Simulation summary

crystal; symmetry; theory; principal component of the electric field gradient at the cobalt site [×10²¹ V/m²]; Co-site field-gradient asymmetry parameter; absolute value of the nuclear quadrupole coupling constant of cobalt [MHz]; highest-frequency Co NQR line [MHz]
Mg2Co3O8; P6_3mc, #186; r2SCAN+U; -12.6; 0.03; 128; 27.5